Simulation summary

Formula  Space group  Case  Functional  Remark  Result
skutterudite rhodium triarsenide  -  -  PBEsol  -  computed highest occupied to lowest unoccupied eigenvalue gap 0.000 eV
Ga2AuAgSe4  I-4  Sn substitutional on Ga (site 2 of 2), 25% Sn  HSE06  -  computed highest occupied to lowest unoccupied eigenvalue gap 0.000 eV
RuLaBa2O6  P-1  Sr substitutional on La, 1 in 4  PBEsol  not the ground state  computed highest occupied to lowest unoccupied eigenvalue gap 0.000 eV
Y4S3O4  Amm2  As substituting for O (site 2 of 3), 1 in 12  HSE06  -  computed highest occupied to lowest unoccupied eigenvalue gap 0.716 eV; total magnetization of the cell 1 Bohr magnetons; largest single-site spin moment (m_max) 0.468 Bohr magnetons